Simulation summary

DFT-r2SCAN run on Ca2ZrO4 (Pbam) finished: ⟨q_Bader⟩(Ca) = 1.56 e, ⟨q_Bader⟩(Zr) = 2.63 e, ⟨q_Bader⟩(O) = -1.44 e
DFT-r2SCAN run on NbMoZn4 (F-43m) finished: optical reflectivity R at 450 nm = 58 %, optical reflectivity R at 550 nm = 55 %, optical reflectivity R at 633 nm = 54 %, optical reflectivity R at 650 nm = 53 %
DFT-r2SCAN run on Ta2Au (P42/mnm) finished: shear modulus of elasticity = 94.8 GPa, Young's modulus (Y) = 248 GPa, ν = 0.31, ρ_calc = 17.6 g/cm^3, hydrostatic bulk modulus = 219 GPa, universal elastic anisotropy index = 0.50
DFT-r2SCAN run on YRh2Ga3 (P6/mmm) finished: Vzz at the Y nucleus = 11.1 ×10²¹ V/m², ηQ(Y) = 0.00, Vzz at the Rh nucleus = 7.64 ×10²¹ V/m², ηQ(Rh) = 0.00, Vzz at the Ga nucleus = -11.2 ×10²¹ V/m², ηQ(Ga) = 0.62